First-principles data

Within Meep, on r2SCAN, tetragonal Fe3Pd4Cu (P4/mmm) is found to have a wire-grid extinction ratio at 248 nm of 20.1 dB and a wire-grid transmittance at 248 nm of 45 %.
Within an index that was given by hand, orthorhombic Mn3Fe3Ga2 (Pmmm) (gap: HSE06, wavelength: 248, period: 100, width: 30, height: 150) (remark: with an index that was given by hand) is found to have a wire-grid extinction ratio at 248 nm of 20.8 dB, a wire-grid transmittance at 248 nm of 44 %, a film's refractive index n at 248 nm of 1.47 and a film's extinction coefficient k at 248 nm of 2.04.
rhombohedral Zr6CN3 (R3) (gap: HSE06, wavelength: 248, period: 100, width: 30, height: 210) was studied in Meep, on r2SCAN, where its wire-grid extinction ratio at 248 nm equals 55.8 dB and its wire-grid transmittance at 248 nm equals 31 %.
rhombohedral Y2Fe2Co15 (R-3m) was studied in Meep, on r2SCAN, where its wire-grid extinction ratio at 248 nm equals 19.6 dB and its wire-grid transmittance at 248 nm equals 45 %.